rhombohedral Au3TeSe3Br (R3m), constrained to the Ag3TeSe3Br lattice | DFT (PBEsol) | density of states within about 0.2 eV of the Fermi energy: 0.075 states/eV per atom
cubic Fe2Hf (Fd-3m), spin-parallel state | r2SCAN+SOC | density of states within about 0.2 eV of the Fermi energy: 0.487 states/eV per atom | largest on-site spin moment: 2.227 μ_B | magnitude of the largest atomic orbital magnetic moment: 0.042 μ_B
hexagonal Bi2SnHf6 (P-62m) | HSE06 hybrid DFT | density of states within about 0.2 eV of the Fermi energy: 0.278 states/eV per atom
tetragonal Ru4VGe3 (I4/mmm) | DFT-LDA | density of states within about 0.2 eV of the Fermi energy: 0.532 states/eV per atom | largest on-site spin moment: 0.738 μ_B
Mg2Nb2Sc (I4/mmm), on the lattice of Mg2Hf2Sc | r2SCAN meta-GGA | density of states within about 0.2 eV of the Fermi energy: 0.711 states/eV per atom | Hill-averaged shear modulus GH: 30.57 GPa | polycrystalline Young's modulus (Hill): 76.65 GPa | elastic stiffness c11: 112.6 GPa | elastic stiffness c12: 8.43 GPa | elastic stiffness c13: 44.52 GPa
tetragonal CuUAs2 (P4/nmm), +1.5% (001) biaxial strain, out-of-plane dimension fixed | r2SCAN meta-GGA | density of states within about 0.2 eV of the Fermi energy: 0.712 states/eV per atom | spin polarization ratio near the Fermi energy: 81.05 % | energy difference ΔE with respect to the unstrained lattice: 6.569 meV atom⁻¹ | average in-plane stress (tensile positive): 3.510 GPa
rhombohedral AlNb2MoC3 (R3m) | DFT (PBEsol) | density of states within about 0.2 eV of the Fermi energy: 0.334 states/eV per atom
tetragonal PbInPt (P4/nmm) | r2SCAN-L | density of states within about 0.2 eV of the Fermi energy: 0.367 states/eV per atom